First-principles data

At the r2SCAN+U level, orthorhombic MgIn₁₁W₁₂O₄₈ [No. 38] shows a density of 8.16 g/cm³ and an energy above competing phases of 15 meV/atom.

According to r²SCAN, monoclinic Sr₂ZnTeO₆ [No. 14] has a density of 6.13 g/cm³, an energy above competing phases of 6 meV/atom and a cohesive energy of 4.67 eV/atom.

At the r²SCAN level, monoclinic Sr₂PtZn₃ [No. 8] shows a density of 6.63 g/cm³, a cohesive energy of 2.77 eV/atom and a states at Fermi level of 0.566 per eV per atom.

At the r2SCAN+rVV10 level, rhombohedral LaScO₃ (lanthanum scandate) [No. 167] shows a density of 5.85 g/cm³, an energy above competing phases of 21 meV/atom and a cohesive energy of 7.27 eV/atom. In the lab, LaScO3 (perovskite, Pnma) shows a density of 5.786 g/cm³ (from unit-cell volume).

At the r²SCAN level, monoclinic Mn₂Fe₃ [No. 15] shows a density of 6.94 g/cm³, an energy above competing phases of 175 meV/atom, a cohesive energy of 3.92 eV/atom and a states at Fermi level of 0.56 per eV per atom.

According to r2SCAN+D4, 1T-NiTe2 [P-3m1] has a density of 7.67 g/cm³ and a states at Fermi level of 0.51 per eV per atom. In experiments on it, the density is 7.73 g/cm³ (melonite, calculated from X-ray cell).

At the r²SCAN level, triclinic CuMg₇(O₂)₈ [No. 2] shows a density of 3.60 g/cm³, an energy above competing phases of 144 meV/atom and a cohesive energy of 4.22 eV/atom.

According to r2SCAN+rVV10, erniggliite (Tl₂SnAs₂S₆) has a density of 5.22 g/cm³, an energy above competing phases of -18 meV/atom and a cohesive energy of 3.36 eV/atom. When it is measured, the density is 5.24 g/cm³ (erniggliite, X-ray density).

At the r²SCAN level, orthorhombic Er₆Ni₁₂Al₁₈N [No. 65] (spin-restricted) shows a density of 6.57 g/cm³ and a states at Fermi level of 0.388 per eV per atom.

According to r²SCAN, orthorhombic Sr₆Cd₅ [No. 71] has a density of 4.59 g/cm³, an energy above competing phases of 29 meV/atom, a cohesive energy of 1.75 eV/atom and a states at Fermi level of 0.76 per eV per atom.

According to r2SCAN+rVV10, trigonal Pb₂Bi₂Te₅ [No. 164] has a density of 7.84 g/cm³, an energy above competing phases of 4 meV/atom and a cohesive energy of 3.01 eV/atom. Experimentally, Pb2Bi2Te5 (Pb2Bi2Se5 type, P-3m1) has a density of 8.1 g/cm³ (film, from lattice parameters, electron diffraction).

At the HSE level, Ca7MgTi8O24 [I-4m2] shows a density of 4.05 g/cm³ and an energy above competing phases of 46 meV/atom.

According to r2SCAN+rVV10, CuInTe2 [I-42d] (no spin) has a density of 6.04 g/cm³ and a cohesive energy of 3.28 eV/atom. Experimentally, CuInTe2 (I-42d) has a cohesive energy of 2.78 eV per atom (heat of atomization). Experimentally, CuInTe2 (chalcopyrite, I-42d) has a density of 6.02 g/cm³.

At the r²SCAN level, 4H-SnS2 [P63mc] shows a density of 4.14 g/cm³, an energy above competing phases of -82 meV/atom and a cohesive energy of 3.55 eV/atom. As measured, SnS2 (P-3m1) has a cohesive energy of 3.49 eV per atom (heats of formation). As measured, SnS2 (berndtite, P-3m1) has a density of 4.5 g/cm³ (synthetic).

According to r²SCAN, triclinic SrCuZn(PO₄)₂ [No. 2] has a density of 4.45 g/cm³, an energy above competing phases of 14 meV/atom and a cohesive energy of 5.15 eV/atom.

According to r2SCAN+rVV10, triclinic Hg₂CdO₂(SO₄) [No. 2] has a density of 7.40 g/cm³, an energy above competing phases of -22 meV/atom and a cohesive energy of 3.45 eV/atom.

At the r2SCAN+rVV10 level, orthorhombic ordered WTe₀.₅S₁.₅ [No. 44] shows a density of 7.95 g/cm³, an energy above competing phases of 47 meV/atom and a cohesive energy of 5.42 eV/atom.

At the r2SCAN+rVV10 level, YCoSn [Pnma] shows a density of 7.10 g/cm³, an energy above competing phases of 70 meV/atom, a cohesive energy of 4.79 eV/atom and a states at Fermi level of 0.55 per eV per atom.

According to r²SCAN, tetragonal Sc₂ZrBC₃ [No. 123] (spin-restricted) has a density of 4.43 g/cm³, a cohesive energy of 6.90 eV/atom and a states at Fermi level of 0.275 per eV per atom.

At the r2SCAN+rVV10 level, monoclinic Cs₂SnSe₃ [No. 12] shows a density of 4.37 g/cm³, an energy above competing phases of -29 meV/atom and a cohesive energy of 3.28 eV/atom.

At the r²SCAN level, monoclinic CsTeSe₃ [No. 14] shows a density of 4.67 g/cm³, an energy above competing phases of -21 meV/atom and a cohesive energy of 2.67 eV/atom.

According to r²SCAN, triclinic NaTbSi₂O₆ [No. 2] has a density of 3.93 g/cm³ and an energy above competing phases of 1 meV/atom.

According to r2SCAN+rVV10, orthorhombic Sn₃Se [No. 25] has a density of 6.61 g/cm³, an energy above competing phases of 75 meV/atom, a cohesive energy of 3.44 eV/atom and a states at Fermi level of 0.35 per eV per atom.

At the r²SCAN level, tetragonal BaLa₂ZnS₅ [No. 140] shows a density of 4.85 g/cm³, an energy above competing phases of -9 meV/atom and a cohesive energy of 5.09 eV/atom.

According to r²SCAN, La3Ir2 [R-3] has a density of 9.98 g/cm³, an energy above competing phases of 5 meV/atom, a cohesive energy of 5.93 eV/atom and a states at Fermi level of 0.70 per eV per atom.

At the r²SCAN level, monoclinic Pb₅Bi₂S₈ [No. 12] shows a density of 7.06 g/cm³, an energy above competing phases of 11 meV/atom and a cohesive energy of 3.40 eV/atom.

At the r2SCAN+rVV10 level, triclinic Cs₈Au₈CrI₁₅Br₈ [No. 1] shows a density of 5.69 g/cm³, an energy above competing phases of 91 meV/atom, a cohesive energy of 2.73 eV/atom and a states at Fermi level of 0.16 per eV per atom.

According to r2SCAN+rVV10, Ba6Hf5S16 [I4/mmm] has a density of 5.42 g/cm³, an energy above competing phases of 17 meV/atom and a cohesive energy of 5.73 eV/atom.

At the r²SCAN level, cubic LuIr₇ [No. 225] shows a density of 21.15 g/cm³, an energy above competing phases of 38 meV/atom, a cohesive energy of 7.07 eV/atom and a states at Fermi level of 0.65 per eV per atom.

According to r²SCAN, orthorhombic La₃IrO₇ [No. 63] has a density of 7.50 g/cm³, an energy above competing phases of -3 meV/atom and a cohesive energy of 6.39 eV/atom.

At the r²SCAN level, tetragonal ScTaO₄ (scandium tantalate) [No. 109] shows a density of 6.76 g/cm³, an energy above competing phases of 28 meV/atom and a cohesive energy of 7.34 eV/atom.

At the r2SCAN+rVV10 level, HgCdTeSe [Cc] shows a density of 6.84 g/cm³, an energy above competing phases of 46 meV/atom and a cohesive energy of 2.22 eV/atom.